Computed values

| crystal | symmetry | case | method | result | experiment |
|---|---|---|---|---|---|
| V | Im-3m | - | PBEsol | electron-phonon resistivity at 300 K 22.1 μΩ-cm | resistivity 20 μΩ cm (bcc, 298 K) |
| Mg2InPN4 | No. 31 | - | r2SCAN | largest eigenvalue of κ_lat (r2SCAN, phonon BTE, T = 300 K) 33.31 W/(m·K) | - |
| V4FeGa | No. 12 | - | r2SCAN | mean atomic volume 13.4 A^3/atom | - |
| Pr2CuSi2 | C2/m | (10-1) surface | r2SCAN | surface energy γ 1.11 J/m2 | - |
| SrYCuS3(100) | No. 62 | - | r2SCAN+rVV10 | surface energy γ 0.90 J/m2 | - |
| Ba2Ti6O11N2 | No. 8 | - | r2SCANh | computed direct band gap 2.99 eV; bandgap calculated with spin–orbit coupling (SOC) 2.94 eV; ρ 4.75 g/cc; signed distance to the hull of all other phases (positive above) 14 meV/atom | - |
| X2-scandium oxyorthosilicate | - | - | HSE06 | computed bandgap energy 6.44 eV | - |
| WPt12 | Im-3 | - | r2SCAN | magnetic moment 0.00 μB per atom | - |
| Cd17Tl2 | No. 166 | - | r2SCAN, with independent particles | k (film, λ = 248 nm) 2.07; index of refraction of the film at 248 nm 0.29 | - |
| marcasite-type copper diselenide | - | - | r2SCAN | r2SCAN plasma frequency 4.71 eV; 300 K resistivity of 8-nm-wide square nanowires calculated with the r²SCAN functional 34.3 μΩ-cm; phonon contribution to the resistivity at 77 K (Ziman formula, r2SCAN meta-GGA) 5.09 μΩ-cm; electron transport lifetime τtr at room temperature (Drude model, r2SCAN) 8.5 fs; phonon-limited (1/ρ)(dρ/dT) at room temperature from r2SCAN 0.349 % per K; ratio of the largest to the smallest principal resistivity calculated with r2SCAN 1.34 | CuSe2 (phase not stated): plasma energy 5.4 eV (approximate, free-carrier part with interband transitions removed, reflectivity Drude-oscillator fit) |
| Na2MgSnS4 | No. 82 | - | r2SCAN | magnetic moment 0.00 μB per atom | - |
| La5AlSi2O13 | Pm | - | r2SCAN with the gap of HSE06, with independent particles | maximum principal long-wavelength index of refraction 1.86; Wemple–DiDomenico oscillator energy 11.2 eV | - |
| InSbTe2 | No. 160 | - | r2SCAN | ρ 5.98 g/cc; signed distance to the hull of all other phases (positive above) 146 meV/atom; atomisation energy per atom 2.53 eV per atom | - |
| NaTaN2 | R-3m | (0001) surface | r2SCAN+rVV10 | surface energy γ 1.35 J/m2 | - |
| La2InTe(331) | No. 225 | - | r2SCAN | surface energy γ 0.47 J/m2 | - |
| Fe3Co | No. 123 | - | G₀W₀@PBEsol | electron lifetime at 2 eV (G0W0 on PBEsol) 4.4 fs; electron inelastic mean free path at 2 eV (G0W0 on top of PBEsol) 1.3 nm; electron inelastic mean free path at 5 eV (G0W0 on top of PBEsol) 1.2 nm; inelastic lifetime τ of 2 eV holes from PBEsol-based G0W0 4.3 fs; inelastic mean free path λh for holes at 2 eV from one-shot GW with a PBEsol starting point 0.9 nm; majority-to-minority electron IMFP ratio λ↑/λ↓ at 2 eV from G₀W₀ with a PBEsol starting point 18.7 | - |
| Ca3Bi4(511) | No. 43 | - | r2SCAN | surface energy γ 0.51 J/m2 | - |
| NaSn3SbTe5 | No. 160 | - | HSE06 | formation energy from the elements -0.36 eV per atom | - |
| Cs3BiO3 | P213 | - | r2SCAN+rVV10 | formation energy from the elements -1.55 eV per atom | - |
| Nb4InC2 | No. 63 | - | anisotropic Eliashberg theory in r2SCAN | anisotropic Migdal–Eliashberg critical temperature Tc (r²SCAN, SOC-corrected where applicable) 2.6 K | - |
| Ag2ZnSiTe4 | No. 82 | - | G₀W₀@r2SCAN | G0W0 Fermi surface complexity factor for electrons 0.9; me* (G0W0, lightest direction) 0.13 m₀; G₀W₀ conduction-band effective mass in the heavy-mass direction 0.13 m₀; assured G₀W₀ conduction-band complexity factor 0.9; assured conduction-band density of states effective mass in the G0W0 approximation 0.12 m₀ | - |
| Na5YO4 | No. 71 | - | HSE06 | computed direct band gap 3.54 eV; ρ 3.12 g/cc; signed distance to the hull of all other phases (positive above) 55 meV/atom | - |
| Co21Ge2B6 | No. 225 | - | PBEsol | max. atomic moment 1.65 μB; magnetic polarization J 0.80 T; Fermi-level spin polarization magnitude 55 %; energy change from FM to the most stable non-FM ordering 14 meV per magnetic atom | saturation moment per atom 0.406 μB (Cr23C6 type) |
| Ta5W | C2/m | (100) surface | r2SCAN+rVV10 | surface energy γ 3.05 J/m2 | - |